Computed values

Calculations on the surface step AlH2(N(CH3)3)* → AlH(N(CH3)3)* + H* on the Ru(0001) surface with rev-vdW-DF2 (remark: this method missed its lab check) yield an energy barrier for the surface reaction from the adsorbed initial state of 0.10 eV.
With HSE06+D3(BJ)//r2SCAN+rVV10, we obtain for W_2 adsorbed on F-covered α-cristobalite SiO2(101) (4.9 F/nm²) (lowest-energy structure found, unreacted with the surface) (remark: the same calculation in r2SCAN+rVV10 missed its lab check; rests on an intact structure that is metastable against reacting with the surface; the flat form isn't level) an E_b/n relative to isolated adatoms (positive = attractive) of 1.84 eV, a single-atom removal energy, referenced to an isolated adatom on the surface of 3.67 eV and an average binding energy per atom of the supported cluster, free-atom reference (positive = bound) of 2.18 eV.
Calculations on a vacancy on O's site in monoclinic ZrO2 [P21/c] (threefold O site, charge +2, no free-carrier scattering, averaged over directions) with r2SCAN + T-matrix and Boltzmann transport (remark: this method missed its lab check on dopants that give free carriers; the defect's scattering is probably a little low; the host's anharmonic force constants fit less well than usual; a lower structure may have been missed; this charge state may not be the stable one) yield a defect concentration at which κ_latt(300 K) is 10% below its defect-free value of 5.5e+19 cm⁻³ and a defect concentration at which κ_latt(300 K) is 50% below its defect-free value of 8.9e+20 cm⁻³.
Calculations on a shorted capacitor of wurtzite GaN (0001) between RhAl(110) electrodes (8 cation planes thick, CsCl-type RhAl strained to fit the film, abrupt single-domain model, at the interface that the polarization points away from) with r2SCAN+rVV10 (remark: not checked against measurements; the electrode is strained by up to 7.4%) yield an areal number density of film N to electrode Al contacts of 11.4 per nm², a minimum distance between N in the film and Al in the electrode of 1.94 angstrom, a mean contact distance between the film's nitrogen and the electrode's aluminum atoms of 2.04 angstrom, an areal number density of film N to electrode Rh contacts of 4.6 per nm², a minimum distance between N in the film and Rh in the electrode of 2.54 angstrom and a mean contact distance between the film's nitrogen and the electrode's rhodium atoms of 2.54 angstrom.
With HISS, we obtain for the point defect V_In in c-In2O3 (In sublattice position coordinated by 6 O atoms, mean separation 2.19 Å, total spin magnetization 3 μB (charge state +2), 2 μB (charge state +1)) (remark: the same atoms are lower as another defect; the spin is unsure; such values missed their lab check) an emission FWHM at 0 K for electron capture in charge state +2 of 0.50 eV.
With r²SCAN, we obtain for the B20 CoSi(001) / 7 atomic planes of N-terminated rock-salt TaN(111) / B20 CoSi(001) junction (layers given from bottom to top, coincidence supercell of 5:12:5 surface cells, strain ≤ 2.7%, close-packed directions rotated by 7° then 7° from one crystal to the next) (remark: this method missed its lab check; an idealized interface; a layer is distorted or partly rebuilt; a lower structure may exist) a work of adhesion (between the lower CoSi and the TaN) of 0.55 J/m² and a work of adhesion of the top CoSi on TaN of 1.47 J/m2.
Calculations on the [1-11] step on the (110) surface of MoSi2 (C11b structure, unreconstructed, one layer high, from the vicinal (2 1 -1) surface with terraces 5.9 Å wide, third lowest-energy edge termination in PBEsol at midway chemical potentials, whose least coordinated atom is Mo with 5 neighbours, with 1 fewer Si atom per period than the crystal and its terraces would have, for the Mo atom with 8 neighbours within 3.13 Å) with GGA-PBEsol yield a displacement Δz from the ideal bulk site along the outward normal of the vicinal surface of -0.07 angstrom, a mean bond strain with respect to the bulk crystal of -0.8 % and a mean energy of the filled d states (E_F set to zero) of -2.29 eV.
Calculations on the (H_i + V_Ga) complex in monoclinic Ga2O3 (charge -2, at a 4-fold site of Ga, 4-fold site of Ga and a 4-fold site of Ga, C1 symmetry, local vibrational mode: the highest of 2, mainly a stretch of O-H) with RPBE at r2SCAN's lattice yield a harmonic frequency ω of 3522 cm^-1.